First-principles data

a Pb4SnS5(110) slab in I4/m, tetragonal (13.1 Å thick film) was studied in HISS, where its electron affinity equals 3.02 eV. N(O) (4-fold site) in clinopyroxene NaMnGe2O6 (8.33% N substitution) was studied in DFT-HSE06, where its calculated widest gap near the Fermi level equals 2.267 eV, its calculated gap between filled and empty levels equals 2.267 eV, its net spin moment of the cell equals 7 μB and its largest spin moment on one atom equals 3.535 μB. Within DFT-PBEsol, a Ra2MgF6(100) slab in I4/mmm, tetragonal (4.1 Å thick film) is found to have a surface energy of 0.38 J/m2. Within DFT-r2SCAN, a CdSn4Te5(110) slab in I4, tetragonal (20.9 Å thick film) is found to have a surface energy of 0.22 J/m2. The (10-10) surface of PdAu3Cu2In3 in P-62m (19.8 Å film) was studied in r2SCAN+SOC (remark: doubtful), where its density of states within about 0.2 eV of the Fermi level equals 0.320 states/eV per atom. CoNi3 in Imm2, orthorhombic was studied in PET-OMat-S (machine-learned potential), where its bulk modulus equals 194 GPa. an AuAgCuIn3(110) slab in C2/m, monoclinic (4.7 Å thick film) was studied in DFT-PBEsol, where its work function equals 4.31 eV. Neutral Mn(Ta) in Mg4Ta3MnN8 in R-3m, rhombohedral (32-atom supercell, referenced to the pure elements) was studied in DFT-HSE06 (remark: doubtful: it includes the strain energy of another functional's geometry), where its defect formation energy equals 2.56 eV. TiTaSi in P4/nmm, tetragonal was studied in DFT-PBEsol, where its bulk modulus equals 187 GPa. a rock-salt ThN(001) slab (12.8 Å thick film) was studied in DFT-PBEsol, where its density of states within about 0.2 eV of the Fermi level equals 0.427 states/eV per atom. Ga(Fe) in FeIrO4 in I4_1md, tetragonal (substitution level 1/4) was studied in DFT-r2SCAN, where its net spin moment of the cell equals 4.061 μB and its largest spin moment on one atom equals 3.736 μB. MnPt3Sb8 in R-3, rhombohedral was studied in PBEsol+DMFT (remark: not the ground state), where its largest lasting moment of a d shell in the paramagnet equals 2.896 μB and its largest instantaneous moment of a d shell equals 3.141 μB.